compound; symmetry; system; method; result; observed
TaS₂; -; freestanding sheet, isotropic in-plane strain of +0.75%; r2SCAN; "DOS near E_F (about ±0.2 eV) 0.534 states/eV per atom; elastic strain energy 1.212 meV atom⁻¹; avg. in-plane σ_2D (tension > 0) 0.898 N/m"; -
CoAl₂; P-3m1, No. 164; 4 GPa; EAM (force field); average volume per atom 13 Å³/atom; -
cubic CaTiO₃; Pm-3m, No. 221; (001) plane strained biaxially by +2%; HSEsol; calculated E_g (direct) 3.718 eV; unstrained CaTiO3 (orthorhombic perovskite, Pnma): smallest direct gap = 3.5 eV (Gamma-Gamma, approximate)
Tl₄AgInH₈; Cmmm, No. 65; -; WC; DOS near E_F (about ±0.4 eV) 0.191 states/eV per atom; -